Simulation summary

monoclinic Fe4ZnGa(100) [C2/m], t_film = 7.0 Å / HISS (remark: doubtful: the cells may differ in a second way, such as a distortion that only some of them made, so their differences needn't come from the stated change) / magnetization M: 1.9 μB per atom
InCrO3 [Pnma], (001) surface, 10.3 Å film / LDA+U (remark: not the ground state) / magnetization M: 0.6 μB per atom
hexagonal UHg2 [P6/mmm] / rVV10 / magnetization M: 1.1 μB per atom
tetragonal RhNi4Cu4(001) [I4/mmm], t_film = 7.0 Å / DFT-HSE06 (remark: doubtful) / magnetization M: 0.5 μB per atom
tetragonal Sc2CoIn(110) [P4/mmm], t_film = 8.9 Å / vdW-DF2 / magnetization M: 0.0 μB per atom
CsCl-type USb / DFT-PBEsol / magnetization M: 1.4 μB per atom
cubic ScZrRuFe(110) [F-43m], t_film = 4.5 Å / PBEsol+SOC / magnetization M: 0.4 μB per atom
trigonal NiCu5(10-10) [P-3m1], t_film = 4.3 Å / r2SCAN+rVV10 / magnetization M: 0.1 μB per atom
trigonal IrCo4Pt [P-3m1] / DFT-r2SCAN / magnetization M: 1.4 μB per atom
trigonal Co4PdNi [P3m1] / DFT-r2SCAN / magnetization M: 1.4 μB per atom
hexagonal MnCoGe(10-10) [P6_3/mmc], t_film = 10.4 Å / DFT-r2SCAN / magnetization M: 1.5 μB per atom
tetragonal TiMn2Ga5(100) [I4/mmm], t_film = 9.5 Å / DFT-HSE06 / magnetization M: 0.9 μB per atom